Mn2 O1 Se1 in P3m1, 1 GPa
functional: r²SCAN
calculated VBM–CBM gap: 0.00 eV

antiperovskite Ca<sub>3</sub>SnO in Pm-3m
functional: HSE
wavenumber of the lowest-lying optical phonon at the Brillouin zone centre (negative if imaginary): 121.8 cm-1

La2 Mg1 Sc1 in Pmm2
functional: MS0
density of states N(E) averaged over approximately E<sub>F</sub> ± 0.2 eV: 1.356 states/eV per atom
average v<sub>F</sub>: 2.389 10⁵ m/s

Ba1 La1 N1 O1 in R3m, under biaxial strain of +1.5% in the (10-10) plane
functional: GGA-PBEsol
remark: without LO-TO splitting
highest-frequency Γ mode without LO–TO splitting: 443 cm-1

Au6 Ga1 Hf3 Zn2 in Immm
functional: LDA
density of states N(E) averaged over approximately E<sub>F</sub> ± 0.4 eV: 0.334 states/eV per atom

Ga1 La1 Se2 in Pm
functional: GGA-PBEsol
formation enthalpy: -1.42 eV/atom

ordered Ca<sub>2</sub>Se<sub>0.5</sub>S<sub>2.5</sub> in Cm
functional: HSE
calculated VBM–CBM gap: 2.49 eV

RbMgAs3O6 in R3
functional: HSE06+BSE
lowest direct exciton binding energy: 0.891 eV
optical gap (lowest bright exciton): 4.107 eV
n(589 nm) with excitonic effects: 1.941

As3 Ga7 P2 Sb2 in R3m
functional: GGA-PBEsol
remark: without LO-TO splitting
highest-frequency Γ mode without LO–TO splitting: 351 cm-1

Cu2 Ge1 Mg1 Se3 Te1 in Cm
functional: SevenNet-l3i5 (machine-learned potential)
bulk elastic modulus: 55 GPa

C1 N2 Ta2 V1 in Ama2
functional: SevenNet-l3i5 (machine-learned potential)
remark: without LO-TO splitting
highest-frequency Γ mode without LO–TO splitting: 796 cm-1

Al2 Co2 Ge1 Si1 in Imma
functional: PBEsol+DMFT
calculated VBM–CBM gap: 0.00 eV